With HSE06, we obtain for a tungsten-for-gallium substitution (W<sub>Ga</sub>) in zinc-blende GaP a highest stable charge of 1 e and a lowest stable charge of -1 e.